Calculated properties

formula; space group; case; functional; remark; WF [eV]
(1 1 0)-oriented ScIrCoGa surface; F-43m, cubic; 8.6 Å thick; r²SCAN; doubtful: the cells may be in different spin or electronic states, so their differences needn't come from the stated change; 4.22
(10-11)-oriented Pt2Ag3 surface; R-3m, rhombohedral; 9.6 Å thick; HSE06; -; 4.70